Crystal & System & Theory & Remark & Result \\
\hline
vacant O site in amorphous In–Zn oxide (In:Zn = 1:3) & S2 (153-atom structural model) & HSE06 (relaxed in HSE06) & a learned potential made the glass; not checked against measurements & long-range diffusion barrier relative to the most stable site, q = +2 1.54 eV \\
oxygen vacancy in amorphous InGaZnO4 (cooling rate 3 K/ps) & mean over samples & r²SCAN & a learned potential made the glass; not checked against measurements & long-range diffusion barrier relative to the most stable site, q = +2 1.56 eV \\
oxygen vacancy in amorphous In–Ga–Zn–O (In:Ga:Zn = 1:3:6) & S8 (154-atom structural model) & HSE06 (relaxed in HSE06) & a learned potential made the glass; not checked against measurements & long-range diffusion barrier relative to the most stable site, q = +2 1.08 eV \\
oxygen vacancy in amorphous In–Ga–Zn–O (In:Ga:Zn = 3:2:1) & S2 (174-atom structural model) & DD-PBE0 & a learned potential made the glass; not checked against measurements; the highest saddle's energy is only estimated; corrected for the glass's own relaxation & long-range diffusion barrier relative to the most stable site, q = +2 1.49 eV \\
vacant O site in amorphous In–Ga oxide (In:Ga = 1:1) & S4 (180-atom structural model) & r²SCAN & a learned potential made the glass; not checked against measurements; corrected for the glass's own relaxation & long-range diffusion barrier relative to the most stable site, q = +2 1.51 eV \\
oxygen vacancy in amorphous In–Ga–Zn–O (In:Ga:Zn = 4:1:1) & S5 (174-atom structural model) & HISS & a learned potential made the glass; not checked against measurements; a lower path may be missing & long-range diffusion barrier relative to the most stable site, q = +2 1.70 eV \\
an O vacancy in amorphous In-Ga-Zn oxide (In:Ga:Zn = 1:3:2) & mean over samples & HISS & a learned potential made the glass; not checked against measurements & long-range diffusion barrier relative to the most stable site, q = +2 1.77 eV \\
H interstitial in amorphous In-Ga-Zn-O (In:Ga:Zn = 4:2:3) & S4 (168-atom structural model) & HISS & a learned potential made the glass; the activation energy is too high, to judge by measurements & long-range diffusion barrier relative to the most stable site, q = +1 1.90 eV \\
H interstitial in amorphous In-Ga-Zn-O (In:Ga:Zn = 1:2:1) & S4 (171-atom structural model) & HSE06 & a learned potential made the glass; the activation energy is too high, to judge by measurements & long-range diffusion barrier relative to the most stable site, q = +1 1.49 eV \\
amorphous indium zinc oxide (In:Zn = 1:2 in atomic ratio) with interstitial hydrogen & S2 (156-atom structural model) & HISS & a learned potential made the glass; the activation energy is too high, to judge by measurements; corrected for the glass's own relaxation & long-range diffusion barrier relative to the most stable site, q = +1 1.52 eV \\
an O vacancy in amorphous In-Zn oxide (In:Zn = 1:5) & 150-atom sample no. 4 & r²SCAN & a learned potential made the glass; not checked against measurements; the highest saddle's energy is only estimated & long-range diffusion barrier relative to the most stable site, q = +2 1.14 eV \\
oxygen vacancy in amorphous In–Ga–Zn–O (In:Ga:Zn = 3:1:2) & S7 (168-atom structural model) & DD-PBE0 & a learned potential made the glass; not checked against measurements & long-range diffusion barrier relative to the most stable site, q = +2 1.71 eV \\